PbSnCo₂Nb₂ (space group P4̄m2) by SevenNet-0+D3(BJ) (machine-learned potential) => energy of mixing from NbCoSn and NbCoPb in the F-43m structure 3.355 meV/atom